Computed values

Formula	Case	Functional	Remark	Result
CHNH* → CNH* + H* on the N-terminated ε-TaN(10-11) surface	-	r²SCAN+rVV10//rev-vdW-DF2	the same calculation in rev-vdW-DF2 missed its lab check	forward barrier Ea,fwd, referenced to the adsorbed reactant 1.72 eV
MoO2I2(ads) → MoOI2(ads) + O(ads) on Si-terminated Mo5Si3(110)	-	RPBE//rev-vdW-DF2	it probably has a faster way to split	forward barrier Ea,fwd, referenced to the adsorbed reactant 0.48 eV; apparent activation barrier, referenced to the gas-phase reactant -1.02 eV
reaction Ru(acac)2(CO)2* → Ru(acac)2(CO)* + CO* on Ru(0001) precovered with 1.3 acac per nm²	1.59 nm² cell, acac: acetylacetonate	r²SCAN+rVV10//rev-vdW-DF2	the same calculation in rev-vdW-DF2 missed its lab check on clean surfaces' barriers	forward barrier Ea,fwd, referenced to the adsorbed reactant 0.44 eV; difference in gas-referenced transition-state energy between the covered and clean surfaces (covered − clean) 0.34 eV
Mo(HF)(NH)F* → Mo(NH)F* + HF* on the Mo/N-terminated β-Mo2N(001) surface	-	RPBE//rev-vdW-DF2	-	forward barrier Ea,fwd, referenced to the adsorbed reactant 0.13 eV
loss of one F atom from adsorbed CF3C(O)O to the Ir(111) surface, leaving CF2C(O)O* and F*	-	r²SCAN+rVV10//rev-vdW-DF2	the same calculation in rev-vdW-DF2 missed its lab check; the barrier may be too low, as DFT didn't follow the whole path	forward barrier Ea,fwd, referenced to the adsorbed reactant 1.49 eV
the reaction HCO* → CH* + O* on Ni-terminated δ-Ni2Si(100) (axes b < a < c)	-	RPBE//rev-vdW-DF2	-	forward barrier Ea,fwd, referenced to the adsorbed reactant 1.20 eV
loss of one H atom from adsorbed CH3 to the Mo(110) surface, leaving CH2* and H*	-	rev-vdW-DF2	this method missed its lab check	forward barrier Ea,fwd, referenced to the adsorbed reactant 0.65 eV
loss of one H atom from adsorbed CNH2 to the Cu(111) surface, leaving CNH* and H*	-	optB88-vdW//rev-vdW-DF2	the same calculation in rev-vdW-DF2 missed its lab check	forward barrier Ea,fwd, referenced to the adsorbed reactant 1.53 eV
elementary step H2O* → OH* + H* on the Si-terminated (011) surface of IrSi (axes b < a < c)	-	r²SCAN+rVV10//rev-vdW-DF2	the same calculation in rev-vdW-DF2 missed its lab check	forward barrier Ea,fwd, referenced to the adsorbed reactant 0.21 eV; apparent activation barrier, referenced to the gas-phase reactant -0.71 eV
CH2CHC(ads) → CH2CC(ads) + H(ads) on Al-terminated Al3Ti(110)	-	r²SCAN+rVV10//rev-vdW-DF2	the same calculation in rev-vdW-DF2 missed its lab check	forward barrier Ea,fwd, referenced to the adsorbed reactant 1.19 eV
elementary step CNH* → NH* + C* on Al3Ta(110) with Al termination	-	RPBE//rev-vdW-DF2	-	forward barrier Ea,fwd, referenced to the adsorbed reactant 0.90 eV
reaction NiCp2* → Ni(cyclo[CCHCHCHCH])(Cp)* + H* on Ni(111)	-	r²SCAN+rVV10//rev-vdW-DF2	the same calculation in rev-vdW-DF2 missed its lab check	forward barrier Ea,fwd, referenced to the adsorbed reactant 0.91 eV; apparent activation barrier, referenced to the gas-phase reactant -0.72 eV
SiClOH(ads) → OH(ads) + SiCl(ads) on Si-terminated t-MoSi2(112)	-	RPBE//rev-vdW-DF2	the surface itself rearranges	forward barrier Ea,fwd, referenced to the adsorbed reactant 0.47 eV
formation of adsorbed Cp and SiH3 from adsorbed cyclo[CH(SiH3)CHCHCHCH] on silicon-terminated C49-TiSi2(021) (axis convention a < c < b)	-	r²SCAN+rVV10//rev-vdW-DF2	the same calculation in rev-vdW-DF2 missed its lab check; the barrier may be too low, as DFT didn't follow the whole path	forward barrier Ea,fwd, referenced to the adsorbed reactant 1.20 eV; apparent activation barrier, referenced to the gas-phase reactant -0.78 eV
SiH2Cl(ads) → SiH2(ads) + Cl(ads) on Si-terminated CoSi2(111)	-	r²SCAN+rVV10//rev-vdW-DF2	the same calculation in rev-vdW-DF2 missed its lab check	forward barrier Ea,fwd, referenced to the adsorbed reactant 0.18 eV
SiClF3(ads) → SiF3(ads) + Cl(ads) on Si-terminated TaSi2(10-12)	-	rev-vdW-DF2	this method missed its lab check	forward barrier Ea,fwd, referenced to the adsorbed reactant 0.50 eV; apparent activation barrier, referenced to the gas-phase reactant 0.22 eV